## GaSb, Sb-site vacancy, charge +1, atom: Sb with 4 Ga at 2.61 to 2.69 Å, 4.4 Å from the defect
PBEsol ΔSCF on r²SCAN geometries results
remark: such values missed their lab check, which had only other elements; one k-point can split like atoms by about 0.3 eV
core-level Sb 3d binding-energy shift (relative to the perfect crystal): 0.24 eV